r²SCAN run on CrCoCuIn (space group P4/nmm), 1 + 1 superlattice (remark: doubtful: it relaxed to a cell whose proportions differ from the given one's by over 8%) finished: atomic volume = 14.2 A^3/atom
r²SCAN run on Cs3RbSn4Bi4 (space group Cm) finished: atomic volume = 43.4 A^3/atom
r²SCAN run on PdPtGe (space group No. 186) finished: atomic volume = 16.0 A^3/atom
r2SCAN+rVV10 run on RbTlF2 (space group No. 59), superlattice with 2/2 periodicity finished: atomic volume = 22.2 A^3/atom
PET-OMat-S (machine-learned potential) run on ordered Rb0.5K0.5BaP (space group No. 115), superlattice with 2/2 periodicity finished: atomic volume = 38.9 A^3/atom
r²SCAN run on V10PtRh (space group Pmmm), 1 + 1 superlattice finished: atomic volume = 13.3 A^3/atom
PBEsol run on DyCuOTe (space group No. 129) finished: atomic volume = 18.3 A^3/atom
r²SCAN run on TaCoMo (space group No. 74), superlattice with 1/1 periodicity finished: atomic volume = 14.6 A^3/atom